crystal & system & functional & remark & result \\
\hline
m-phase Hf$_{0.5}$Zr$_{0.5}$O$_{2}$ (P21/c) with a titanium content of 6.25% of all cations & on a (111) polar-phase template at +3% epitaxial strain, in its own energetically favored orientation, one Hf$_{15}$Zr$_{15}$Ti$_{2}$O$_{64}$ quasirandom configuration & HSE06 on r2SCAN+rVV10 geometries & not checked against measurements & theoretical VBM–CBM gap (counting any defect levels) 4.81 eV \\
Ga_i in amorphous Al$_{2}$O$_{3}$ & charge +1, Fermi level at the gap centre, ⟨lowest-energy site⟩ averaged over the simulation cells & PBEsol on r2SCAN geometries & not checked against measurements; a learned potential made the glass; this method may prefer other sites & insertion energy relative to bulk Ga 0.51 eV; dissolution energy with respect to a free Ga atom -2.56 eV \\
Pca2₁ ZrO$_{2}$ with La on 3.12% and Ta on 3.12% of the cation sites & zero stress, single Zr$_{30}$LaTaO$_{64}$ SQS, single domain, axis 1 ∥ long axis, axis 3 ∥ P (fluorite reference) & DFT (LDA) & not checked against measurements & elastic modulus C11 386 GPa; elastic modulus C22 388 GPa; elastic modulus C33 359 GPa; elastic modulus C23 133 GPa; elastic modulus C13 124 GPa; elastic modulus C12 162 GPa \\
non-crystalline In–Ga–Zn oxide with [In]:[Ga]:[Zn] = 2:1:1 & Zn atom (bonded to 4 O; 3.44 Å from the defect) at an O vacancy holding one H (charge +1; as H on metal; the missing O was bonded to 1 In, 1 Ga and 2 Zn; nearest metals In at 1.9 Å, Zn at 2.0 Å, Zn at 2.1 Å, Ga at 2.2 Å and Ga at 3.6 Å) & DFT-r2SCAN & not checked against measurements; a learned potential made the glass; without the cell's charged background, about 0.2 eV higher per unit of positive charge; with the core hole its sign may differ & Zn 1s BE shift (initial state only) vs. mean Zn BE of the defect-free film -0.43 eV; initial-state ΔBE(Zn 1s) vs. the same atom without the defect 0.03 eV \\
InP & pair made of Cd at the In position and O at the P position (Cd$_{\mathrm{In}}$–O$_{\mathrm{P}}$), trigonal C_3v center, charge q = 0 & HSE06 at r2SCAN's lattice & the structure may be metastable in r2SCAN & ⟨d(O–In)⟩ (defect O, 3 neighbors, 64-site cell, 1 k-point) 2.203 Å \\
vitreous Si$_{2}$N$_{2}$O & reaction Si-N + H2 → Si-H + H-N of one molecule with one Si-N bond, for one typical Si–N bond of length 1.75 Å, Si bound to 1 O and 3 N, departing N bound to 3 Si, Si–N–Si angles of 119° and 132° to this bond & r2SCAN on r2SCAN+rVV10 geometries & not checked against measurements; a learned potential made the glass & reactant complex energy with respect to the isolated molecule and the empty glass 0.57 eV \\
pair of neutral N and Cd atoms in vacuum & b = 0 trajectory on the lowest electronic state found, as a function of relative translational energy & scalar-relativistic ωB97M-V & not checked against measurements & r$_{min}$(E = 1000 eV) 0.4405 Å; r$_{min}$(E = 3000 eV) 0.2834 Å \\
bare Rh(111) & reaction NMe2* + H* → HNMe2 (ligand's removal by adsorbed hydrogen; following HNMe2 → NMe2* + H*), 0.99 nm² cell & r2SCAN+rVV10 & r2SCAN+rVV10's magnetism here may be an artefact & Bader partial charge of the reacting nitrogen atom at the transition state -0.99 e; Bader partial charge of the reacting hydrogen atom at the transition state 0.03 e \\